Calculations on ferroelectric orthorhombic (Pca2_1) ZrO2 with 3.12% uncompensated oxygen vacancies (per O site) (in-plane lattice fixed to that of the (111)-oriented polar phase under 0% biaxial strain, own lowest-energy orientation, Zr32O62 supercell) with HSE06 on r2SCAN+rVV10 geometries (remark: not checked against measurements) yield a ΔE_HOMO relative to the polar Pca2_1 film, aligned at the anions of 0.00 eV and an anion-aligned conduction band edge, with the polar Pca21 film's conduction band edge as zero of 0.00 eV.